[HSE06 with spin-orbit coupling, on the junction's k-mesh] tetragonal Ag3CuBe2Si2Se8 (space group P-4, no. 81), donors: 10, acceptors: 10, bias: 0.3: calculated junction material's electronic gap including spin–orbit effects = 2.41 eV